First-principles data

According to MACE-MPA-0 (machine-learned potential), GeBi₂Se₂Te₂ (Pmm2) has an atomic volume of 32.1 Å³/atom.
According to DFT (LDA), the (0001) surface plane of GaMn₃ (P6₃/mmc) (6.1-Å-thick slab) has an average nearest-neighbor distance of 2.354 Å, a geometric slab thickness excluding atomic radii of 4.679 Å and a shortest interatomic distance d_min of 2.275 Å.
At the DFT-PBEsol level, the (010) surface plane of CuAuSb (Pmm2) (14.7-Å-thick slab) shows an average nearest-neighbor distance of 2.640 Å, a geometric slab thickness excluding atomic radii of 13.13 Å and a shortest interatomic distance d_min of 2.436 Å.
According to DFT-PBE, the (11-20) surface plane of CrLiSSe (R3m) (7.2-Å-thick slab) has a largest atomic spin magnetic moment of 2.800 Bohr magnetons.